Computed values

r2SCAN gives BaSrBiInO6 [Pc] a density ρ of 7.27 g/cm^3, a decomposition energy (negative if stable) of 9 meV per atom and a cohesive energy Ec of 4.67 eV atom⁻¹.
r2SCAN predicts that LiCa7Te8F48 [I4mm] has a ΔEf of -2.81 eV atom⁻¹.
r2SCAN+rVV10 gives the (111) face of K2LiGdH6 [Fm-3m] an E_surf of 0.22 J m-2.
r2SCANh predicts that Li4Pr4OsMo7O32 [P1] has a ΔEf of -2.44 eV atom⁻¹.
r2SCAN+rVV10 predicts that CsSc3Te5 [Pnma] has a K0 of 31 GPa.
r2SCAN gives Ti4CuAu3 [Pmmn] a ΔEf of -0.39 eV atom⁻¹.
HSE06 predicts that TiSi5O12 [C2] has a theoretical band gap Eg of 6.36 eV.
r2SCAN+rVV10 gives KY2Bi20Cu12O24Se10 [Pmm2] a density ρ of 8.66 g/cm^3, a decomposition energy (negative if stable) of 59 meV per atom, a cohesive energy Ec of 4.07 eV atom⁻¹ and a N(EF) of 0.25 per eV per atom.
DD-r2SCANH with spin-orbit coupling gives CaBiMgTaO6 [P21] a theoretical band gap Eg of 4.87 eV.
r2SCAN+rVV10 predicts that the (31-3) face of CuMg2InSe4 [Cm] has an E_surf of 0.59 J m-2.
r2SCAN predicts that the (20-1) face of CuIn17Sb6S36 [Pm] (remark: may be polar) has an E_surf of 0.27 J m-2.
r2SCAN predicts that the (100) surface of Mg4Ga2N [I41/amd] has an E_surf of 1.03 J m-2.
r2SCAN+rVV10 gives Hf2In2N [P-3m1] a magnetic moment per atom of 0.00 μ_B/atom.
r2SCAN+U predicts that NiCr2O4 [R-3m] (remark: the magnetic order is undecided) has a magnetic moment per atom of 0.00 μ_B/atom. Experiment gives NiCr2O4 (spinel) a saturation moment per atom of 0.043 μB (4.2 K, at 7.4 kG).
r2SCAN+rVV10 gives ThSb3N [P21/m] a K0 of 49 GPa.
r2SCAN gives TaW2C3 [P6_3/mmc] an atomic volume of 10.6 Å^3/atom.
r2SCAN predicts that the (102) face of TaW7 [P4/mmm] has an E_surf of 3.72 J m-2.
r2SCAN gives Ba8V15TcO40(SeO3)8 [Pm] (remark: the magnetic order is undecided) a highest magnetic moment on any atom of 0.83 Bohr magnetons and a μ0M of 0.02 T.
RPBE predicts that the (111) face of IrInSn [F-43m] has a DFT (RPBE) adsorption energy for H* of -0.28 eV.
an optimally tuned hybrid (PBE-based, with a spin-orbit correction) gives Mg2As2O7 [P2_1/c] an excess of the minimum direct energy gap over Eg as predicted by the optimally tuned hybrid of 0.00 eV.
HSEsol gives La2O2Te [I4/mmm] a ΔEf of -3.24 eV atom⁻¹.
r2SCAN predicts that Ca3Ni3Au2 [R-3m] has a theoretical band gap Eg of 0.00 eV.
HSE06 predicts that NiHf3S6 [C2/m] has a theoretical band gap Eg of 0.92 eV.
r2SCAN predicts that Mn6Fe2NbN9 [C2/m] has a K0 of 192 GPa.